Computed values

crystal	symmetry	method	incompressibility [GPa]
Al1 Mo1 Ti2	P4/mmm, No. 123	hybrid DFT (HSE06)	148
In1 Li1 O6 Si2	C222, No. 21	DFT (PBEsol)	97
O2 Sb2 Se1	P2_1/m, No. 11	MACE-MPA-0+D3(BJ) (machine-learned potential)	19
Ga1 Ir3 V2	P4/mmm, No. 123	MACE-MPA-0 (machine-learned potential)	249
N3 Nb1 Ta1 V1	P-6, No. 174	DFT (PBEsol)	304
Ca2Ga2Al2Se3S5	P1	PET-OMat-S (machine-learned potential)	48
Hf2 N2 V1 Zr1	Pm, No. 6	SevenNet-l3i5 (machine-learned potential)	195
As2 O2 Se1	I4/mmm, No. 139	SevenNet-0 (machine-learned potential)	90
Mg2 S4 Se1 Zn3	Imm2, No. 44	DFT (PBEsol)	67
Se1 Te7 Zn8	P-42m, No. 111	PET-MAD-S 1.6 (machine-learned potential)	48
Co2 Ni1 Pd1	P4mm, No. 99	DFT (r2SCAN)	207
Hf3TaCN3	Pmm2	PET-OMAD-S (machine-learned potential)	269
C4 Hf1 Si1 Ti2	P3m1, No. 156	DFT (PBEsol)	172
S1 Sc2 Te1	R3m, No. 160	hybrid DFT (HSE06)	89
Al5 As4 Ga2 Sb3	R3m, No. 160	DFT (PBEsol)	61
Cu4 Nb1 Zn1	F-43m, No. 216	PET-OMat-S (machine-learned potential)	138